Simulation summary

We ran r²SCAN on a neutral Te vacancy in Li2ZrTeO6 (R3) (40-atom cell) and found that its net μ_spin per cell is 6 μB and its maximum local spin moment is 0.771 μB.
We ran HSE06@PBE on a (0 1 0)-oriented ferroelectric sodium nitrite surface (d_slab = 13.7 Å) and found that its E_vac − E_VBM is 7.54 eV.
Experimentally, AlN (P63mc) has a band gap of 6.2 eV (wurtzite, 300 K, direct). When wurtzite AlN (P63mc) is calculated with SCAN, the calculated max. energy gap near EF is 4.835 eV and the calculated energy separation between the highest filled and lowest empty states is 4.835 eV.
We ran r2SCAN+D3(BJ)-ATM on orthorhombic Hg2ZnTeS2 (Imm2) and found that its atomic volume is 26.3 A^3/atom.
We ran DFT-LDA on hexagonal Sn2GeSi3C6 (P-62m) and found that its E_form is 0.92 eV per atom.
We ran DFT-LDA on a sheet of trigonal ZrPCl (P3m1) (2-layer stack) (remark: doubtful) and found that its E_vac − E_VBM is 5.32 eV.
In experiments on unstrained GaSe (ε (2H), P-6m2), a = 3.755, c = 15.946 Å. When hexagonal gallium monoselenide (GaSe) (P-6m2) (at a (0001) biaxial strain of +1%) is calculated with PBE+D3(BJ), the cell parameter a is 3.817 angstrom and the c is 15.79 angstrom.
When a (10-10) film of zinc monoselenide (ZnSe) (film thickness ~10 Å) is calculated with DFT-LDA, the electron affinity (EA) is 4.32 eV.
We ran MACE-MPA-0 (machine-learned potential) on tetragonal ordered Si1.5Ge0.5C (I-4m2) (remark: without LO-TO splitting) and found that its highest optical phonon frequency at Γ is 685 cm^-1.
We ran DFT-LDA on a (10-10) film of palladium (Pd) (~9 Å thick, outermost Pd replaced by Pt) and found that its work function is 6.01 eV.
We ran r2SCAN+rVV10 on aluminum incorporated on the tin sublattice (next to 6 S) in trigonal SnSSe (P3m1) (12.5% Al-doped) and found that its cell parameter a is 3.737 angstrom, its c is 11.73 angstrom, its mean distance between the dopant and its 6 nearest neighbours is 2.486 angstrom and its per-atom volume change ΔV/V0 is -4.412 %.
We ran SevenNet-0+D3(BJ) (machine-learned potential) on a neutral bromine monovacancy in alpha-beryllium dibromide (30-atom supercell, Be-rich conditions) and found that its energy of formation is 0.68 eV.
When a neutral germanium monovacancy in orthorhombic TlGeI3 (Cmcm) (30 atoms/cell) is calculated with GGA-PBEsol, the calculated max. energy gap near EF is 0.903 eV and the calculated energy separation between the highest filled and lowest empty states is 0.601 eV.
We ran GGA-PBEsol on ScInN2 (P2/m) and found that its E_form is -0.93 eV per atom.
We ran GGA-PBE on the (10-10) surface of Pb4S3Se (R-3m) (3.7 Å film) and found that its calculated band-gap energy is 1.00 eV.
When a (1 0 0)-oriented orthorhombic BaFe2OS2 surface (Pmmn) (d_slab = 3.8 Å) is calculated with GGA-PBEsol, the maximum local spin moment is 2.307 μB.